First-principles data

Ba3Cu2Sc2O5S2 (I4/mmm) by DFT-r2SCAN => electron density of states mass 0.55 m_e, effective density of conduction states at 300 K 1e+19 per cm³, distance to the next conduction band 0.31 eV, hole mass 1.4 m_e, hole density of states mass 3.6 m_e, effective density of valence states at 300 K 1.7e+20 per cm³
RbKThBr6 (P-31c) by r²SCAN+rVV10 => electrons per atom (filled shells, Rb 4p) 6.0, band centre from the valence band top (filled shells, Rb 4p) -8.85 eV, electrons per atom (filled shells, K 3p) 6.0, band centre from the valence band top (filled shells, K 3p) -11.52 eV, electrons per atom (filled shells, Th 6d) 2.1, electrons per atom (filled shells, Th 5f) 0.6
TaMoO4 (Cmmm) by r²SCAN+U shifted to the HSE06 gap => refractive index at 589 nm (along a) 2.75, refractive index at 589 nm (along b) 2.30, refractive index at 589 nm (along c) 2.56
SrMg2BiSb (P3m1) by GW (G₀W₀@r²SCAN) => calculated least direct gap 1.99 eV, quasiparticle weight at valence top 0.78, quasiparticle weight at conduction bottom 0.78, calculated band gap with spin-orbit coupling 1.29 eV, calculated least direct gap with spin-orbit coupling 1.53 eV
ZrInAl (I4_1/amd) by DFT-r2SCAN => volume 19.9 Å³/atom
Zr3Te4 (C2/m) by r²SCAN+rVV10 => elastic constant (C44) 45.1 GPa, elastic constant (C55) 31.2 GPa, elastic constant (C66) 41.9 GPa, elastic constant (C15) -14.9 GPa, elastic constant (C25) 10.9 GPa, elastic constant (C35) 14.6 GPa
La2V2N5 (P1) by DFT-r2SCAN => energy above hull 11 meV/atom, cohesive energy 6.01 eV/atom, density 6.01 g/cm³
K2InNpBr8 (P2/m) by r²SCAN+rVV10 => effective density of valence states at 300 K 6.6e+20 per cm³, distance to the next valence band of its spin 0.17 eV, distance to the valence top of the other spin 1.72 eV
K3TaTe2S2 (Fmm2) by r²SCAN+rVV10 => electron effective mass 1.10 m_e
K4SnSb2F14 (P-1) by DFT-r2SCAN => mean Bader charge (K) 0.91 e, mean Bader charge (Sn) 2.82 e, mean Bader charge (Sb) 2.22 e, mean Bader charge (F) -0.78 e
RhIr5 (Cmmm) by DFT-r2SCAN => reflectance (450 nm) 77 %, reflectance (550 nm) 75 %, reflectance (633 nm) 75 %, reflectance (650 nm) 75 %
BaAl2Ge2 (I4/mmm) by DFT-r2SCAN => resistivity times mean free path along worst axis 116 ×10⁻¹⁶ Ω m²